{"compound": "Nb5Pt", "space_group": "C2/m", "method": "WC", "volume [Å³ per atom]": 17.2}
{"compound": "NiAgCu2", "space_group": "P2/m", "method": "PBEsol", "density of states within about 0.2 eV of the Fermi level [states/eV per atom]": 0.521, "mean Fermi velocity [10⁵ m/s]": 5.013}
{"compound": "Fe7Pd9", "space_group": "I4/mmm", "method": "r²SCAN", "remark": "not the ground state", "net magnetic moment [μB per atom]": 0.28}
{"compound": "EuSn2Si2", "space_group": "P42mc", "method": "PBE+U", "net magnetic moment [μB per atom]": 0.00}
{"compound": "zinc hexafluorotitanate", "space_group": "Fm-3m", "system": "8 GPa", "method": "PET-MAD-S 1.6 (machine-learned potential)", "volume [Å³ per atom]": 13.5}
{"compound": "Nb2Ge", "space_group": "I4/mmm", "method": "PET-MAD-S 1.6 (machine-learned potential)", "elastic constant C44 [GPa]": 49.79, "Poisson's ratio (Hill average)": 0.326, "longitudinal speed of sound in a polycrystal [km/s]": 5.454, "transverse speed of sound in a polycrystal [km/s]": 2.774, "elastic Debye temperature [K]": 357.8}
{"compound": "PbCu3InS4", "space_group": "Ama2", "method": "HSE06", "theoretical smallest direct gap [eV]": 1.877, "median energy of the optical transitions [eV]": 5.213}
{"compound": "FeCo2Ni", "space_group": "I-4m2", "system": "-0.8% biaxial strain in the (001) plane", "method": "HISS", "remark": "doubtful: the run may have ended in a false, metastable or unconverged electronic or spin state", "density of states within about 0.2 eV of the Fermi level [states/eV per atom]": 0.433, "spin polarisation near the Fermi level [%]": -57.02, "largest spin moment on one atom [μB]": 3.249}
{"compound": "Rb2MgIBr3", "space_group": "Immm", "method": "evGW0@PBEsol", "theoretical smallest direct gap [eV]": 6.088}
{"compound": "CdCu7O8", "space_group": "P3m1", "system": "-0.5% biaxial strain in the (0001) plane", "method": "PET-OMat-S (machine-learned potential)", "energy relative to the unstrained cell [meV/atom]": 0.283, "mean in-plane stress, positive in tension [GPa]": -0.750}
{"compound": "ordered W0.75Mo0.25O3", "space_group": "Pmmm", "system": "(010) biaxial strain, ε = -0.8%", "method": "PBEsol", "energy relative to the unstrained cell [meV/atom]": 2.690, "mean in-plane stress, positive in tension [GPa]": -3.650}
{"compound": "PbHg2S2Se", "space_group": "Cmc21", "method": "SOGGA11", "volume [Å³ per atom]": 33.0}
{"compound": "Ga5Al2N5Sb2", "space_group": "R3m", "method": "r²SCAN", "theoretical band gap [eV]": 0.00}
{"compound": "AgIn2AsS2", "space_group": "I-4m2", "method": "B3LYP", "theoretical band gap [eV]": 1.06}
{"compound": "CaNi2GeSi", "space_group": "P4/nmm", "system": "lattice parameters set to CaPt2GeSi values", "method": "PBEsol", "remark": "doubtful", "elastic constant C12 [GPa]": 11.76}
{"compound": "Gd4BiSbO4", "space_group": "P4/mmm", "method": "r²SCAN", "net magnetic moment [μB per atom]": 2.80}